polar orthorhombic (Pca21) ZrO2 with In on 6.25% of the cation sites and Ta on 6.25% of the cation sites, stress-free, one quasi-random Zr28In2Ta2O64 cell, single domain, axis 1 the long one and 3 along the polarization as counted from fluorite | r2SCAN+rVV10 (remark: not checked against measurements) | piezoelectric modulus d33: -2.6 pm/V | piezoelectric modulus d31: -3.8 pm/V | piezoelectric modulus d32: -2.6 pm/V | piezoelectric modulus d15: -3.2 pm/V | piezoelectric modulus d24: 8.3 pm/V | thin-film piezoelectric coefficient d33,f along c, substrate-clamped: -4.58 pm/V
In and Y co-doped wurtzite AlN (12.5% and 12.5% of cation sites, respectively), stress-free, one quasi-random Al36In6Y6N48 cell, single domain | PBEsol (remark: the same calculation in r2SCAN+rVV10 missed its lab check) | piezoelectric modulus d33: 10.1 pm/V | piezoelectric modulus d31: -4.4 pm/V | piezoelectric modulus d15: -5.0 pm/V | thin-film piezoelectric coefficient d33,f along c, substrate-clamped: 6.42 pm/V